B1 strontium telluride by GGA-PBEsol → average volume per atom 36.0 Å³ per atom
Au2Nb (space group P6/mmm, No. 191) by LAK → DOS within ~0.2 eV of E_F 0.293 states/eV per atom, mean Fermi speed 6.409 10⁵ m/s
Fr2Li2Hg2Te3Se (space group C2) by vdW-DF-cx → harmonic mean of the directional hole effective masses 0.324 m0
Pb8Si7C (space group R3m) by HISS → theoretical band gap 0.00 eV
Ba4N2HCl (space group R-3m) by HSE → formation energy from the elements -0.96 eV atom⁻¹
GaCuSTe (space group I2_12_12_1, No. 24) by HSE → conduction-band effective mass 0.16 m0
ZrHfCN (space group P4/mmm, No. 123) by HSE → theoretical band gap 0.00 eV
PdPt2Cr (space group P4/mmm, No. 123) by HSE03 → magnetization M 0.69 Bohr magnetons per atom